We ran the study of a defect (r²SCAN+rVV10, against HSE06's band edges, with one trapped carrier's self-interaction removed) on Li on Mg's site in Mg2CdTe3 in Cc and found that its mid-gap defect formation energy in the most favourable chemical-potential limit is 0.19 eV. We ran the study of a defect (r²SCAN, against HSE06's band edges, with one trapped carrier's self-interaction removed) on P on S's site in DyAgS2 in R-3m and found that its mid-gap defect formation energy in the most favourable chemical-potential limit is 3.00 eV.